* Ge6SiO8 in F-43m: DD-r2SCANH calculated Eg 4.2 eV